Formula & Case & Functional & Remark & Result \\
\hline
orthorhombic Pca2₁ HfO2 & (101) orientation, -3% biaxial strain, uniform P reversal, SA pathway (O across the cation planes) via Pbcm & DFT-PBEsol & the same calculation in r2SCAN+rVV10 missed its lab check; real films switch at far lower fields & forward intrinsic coercive field (maximum-slope estimate from the switching path) 15.1 MV/cm; backward intrinsic coercive field (maximum-slope estimate from the switching path) 15.1 MV/cm \\
Si-I & carbon at an interstitial site next to hydrogen at an interstitial site (C_i–H_i), spin magnetic moments of 0 and 1 μB in charge states +1 and 0, respectively & HISS & such values missed their lab check & full width at half maximum of the emission band at 0 K for electron capture at charge +1 0.04 eV; full width at half maximum of the emission band at 0 K for hole capture at charge 0 0.16 eV \\
Al(N(CH3)3) adsorbed on Al-terminated Al3Ta(110) & - & rev-vdW-DF2 & - & shortest Al_ads–Al_surf distance 2.70 Å; intramolecular Al–N bond length of the adsorbed species 2.25 Å; intramolecular C–N bond length of the adsorbed species 1.48 Å \\
the reaction BH3* → BH2* + H* on Ru(0001) precovered with 11.8 F per nm² & 1.02 nm² cell & harmonic transition-state theory on r2SCAN+rVV10//rev-vdW-DF2 & the same calculation in rev-vdW-DF2 missed its lab check on clean surfaces' barriers; the barrier may be too high, as the path starts above the reactants' lowest state & decadic logarithm of the forward rate coefficient in s⁻¹ at 200 °C 4.8; decadic logarithm of the forward rate coefficient in s⁻¹ at 300 °C 6.4; decadic logarithm of the forward rate coefficient in s⁻¹ at 400 °C 7.5; log10(k_rev/s⁻¹) at 300 °C, per site at unit coverages 10.7 \\